Computed values

Formula & Symmetry & Case & Theory & Calculated band gap [eV] \\
\hline
C6H4ClN3 & P-1, no. 2 & - & HSE06+D3(BJ) & 3.7 \\
PbMgSn3Se2Te3 & Amm2 & -0.5% biaxial strain in the (001) plane & HSE06 hybrid DFT & 0.5 \\
Ga2SbBi & P-4m2 & - & HSE06 hybrid DFT & 0.0 \\
Ca4NiSe5 & R-3m, no. 166 & - & HSE06 hybrid DFT & 2.2 \\
Pb3SnNb2O9 & P4/mmm & at 1.5 GPa & r2SCAN meta-GGA & 0.0 \\
Nb2MoAl7Co & Cm & - & HSE06 hybrid DFT & 0.0 \\
Zr2FeSi2 & C2/m, no. 12 & - & HSE06 hybrid DFT & 0.0 \\
SrZrSb & I4/mmm, no. 139 & - & TM & 0.0 \\
MnPt7 & I4/mmm, no. 139 & +1.5% uniaxial strain along [110], other dimensions held & N12 & 0.0 \\
K2MgCl2I2 & I4/mmm, no. 139 & - & GW (G0W0@PBEsol) & 6.0 \\
PdAuSn4 & P4/mmm, no. 123 & - & MS-B86bl & 0.0 \\
SrCu3InTe4 & Ama2 & - & HSE06 hybrid DFT & 1.5 \\
HfSi3C2Ge2 & P-4m2, no. 115 & - & r2SCAN meta-GGA & 0.0 \\
HfZrPtTe6 & Cm, no. 8 & - & r2SCAN meta-GGA & 0.2 \\
Ca4RuO6 & R-3c, no. 167 & -2.4% uniaxial strain along [0001], other dimensions held & HSE06 hybrid DFT & 1.5 \\
BaYSe2Cl & P4/mmm, no. 123 & - & HSE06 hybrid DFT & 2.1 \\
SnTaVS6 & P312, no. 149 & - & DFT-LDA & 0.0 \\
α-krypton difluoride & - & at 1 GPa & HSE06+D3 & 5.3 \\
L10 VRh & - & -1% uniaxial strain along [100] & optB88-vdW & 0.0 \\
In4Se5S3 & Cm, no. 8 & Cm order with 44% unlike pairs & DD-RSH-CAM & 1.2 \\
HfZrPdS6 & P1, no. 1 & -2% biaxial strain in the (010) plane & r2SCAN meta-GGA & 0.7 \\
HfMnIr2Co2Ga2 & P-4m2, no. 115 & - & HSE06 hybrid DFT & 0.0 \\
Si2CN4 & Aea2 & - & mBEEF & 5.2 \\
Ag2MgSiS4 & Pmn21, no. 31 & - & r2SCAN meta-GGA & 2.2 \\